Calculated properties

Al3NP2 (Imm2), Ge_N, 1 of 9 replaced by DFT-HSE06 (remark: doubtful: it includes the strain energy of another functional's geometry) → ΔE_sub 4.18 eV
ScTiNi4Al2 (P4/mmm), Si substituting for Al (14-fold site), 1 in 8 by BEEF-vdW (remark: doubtful: it includes the strain energy of another functional's geometry) → ΔE_sub 0.05 eV
KZnP (P63/mmc), Te_P, 1 of 8 replaced by DFT-r2SCAN → ΔE_sub 0.74 eV
Sc6Ag5Bi (C2/m), Lu_Sc (next to 6 Ag, 2 Bi and 6 Sc), 1 of 12 replaced by r²SCAN+SOC (remark: doubtful: it includes the strain energy of another functional's geometry) → ΔE_sub 0.00 eV
V5RuGa2 (P-4m2), Nb_V (site 1 of 2), 1 of 20 replaced by r²SCAN+rVV10 → ΔE_sub 0.37 eV
Sr3V2O8 (R-3m), Lu substituting for Sr (10-fold site), 1 in 6 by r²SCAN+D3(BJ)-ATM → ΔE_sub 1.04 eV
cinnabar-type HgSe (P3221), Sn substituting for Hg, 1 in 12 by PET-OMat-S (machine-learned potential) (remark: doubtful: it includes the strain energy of another functional's geometry) → ΔE_sub -0.11 eV
βII-lithium iron silicate, Cu_Fe, 1 of 4 replaced by r²SCAN+rVV10 → ΔE_sub 0.87 eV
Pd5HgAs (P4/mmm), Ni_Pd (12-fold site), 1 of 20 replaced by SevenNet-l3i5 (machine-learned potential) → ΔE_sub 0.49 eV
Pt3In2 (P63/mmc), Tl_In (site 2 of 3), 1 of 16 replaced by r²SCAN+SOC (remark: doubtful: it includes the strain energy of another functional's geometry) → ΔE_sub 1.09 eV
orthorhombic copper germanium selenide, Te_Se (next to 2 Cu and 2 Ge), 1 of 15 replaced by DFT-HSE06 → ΔE_sub 0.30 eV
ordered Mg0.5Zn0.5S (Pmn21), Al_Zn, 1 of 16 replaced by MACE-MPA-0 (machine-learned potential) → ΔE_sub -0.64 eV
Zn4SSeTe2 (R3m), Al substituting for Zn (next to 3 S and 1 Te), 1 in 16 by optPBE-vdW (remark: doubtful) → ΔE_sub 0.50 eV
Zr3TaS8 (R-3m), Nb_Ta, 1 of 4 replaced by r²SCAN+D3(BJ) → ΔE_sub 0.12 eV
vysotskite (PdS) (P42/m), Ca substituting for Pd (site 3 of 3), 1 in 16 by vdW-DF3-opt2 (remark: doubtful: it includes the strain energy of another functional's geometry) → ΔE_sub -2.50 eV
ordered In1.5Al0.5Se3 (Cm), Hg_In (4-fold site), 1 of 12 replaced by PET-OMat-S (machine-learned potential) (remark: doubtful: it includes the strain energy of another functional's geometry) → ΔE_sub 1.59 eV
Ta3RuSe8 (Cm), Sb_Se (site 3 of 4), 1 of 16 replaced by r²SCAN+rVV10 → ΔE_sub 2.35 eV
SnGeSi4 (Pm), B_Si (site 4 of 8), 1 of 16 replaced by r²SCAN+rVV10 (remark: doubtful) → ΔE_sub 0.78 eV
MoPt4 (C2/m), Ni_Pt, 1 of 24 replaced by r²SCAN+rVV10 → ΔE_sub 0.22 eV
AgPb2ClBr4 (C2/m), Sn_Pb, 1 of 6 replaced by DFT-HSE06 (remark: doubtful: it includes the strain energy of another functional's geometry) → ΔE_sub 0.62 eV
Ag2Ga2Se3Te (C2), Ge substituting for Ga, 1 in 8 by DFT (LDA) (remark: doubtful: it includes the strain energy of another functional's geometry) → ΔE_sub 1.44 eV
Zr2Ta2MoC5 (Imm2), Ge_C (site 2 of 5), 1 of 15 replaced by DFT-PBEsol (remark: doubtful: it relaxed to a cell whose proportions differ from the given one's by over 8%) → ΔE_sub 2.19 eV
CaCu2Al2 (I4/mmm), Ga_Al, 1 of 10 replaced by PET-OMat-S (machine-learned potential) → ΔE_sub 0.01 eV
ordered Sc0.5In0.5N (R3m), C_N (site 2 of 8), 1 of 24 replaced by DFT (LDA) (remark: doubtful: it includes the strain energy of another functional's geometry) → ΔE_sub 4.85 eV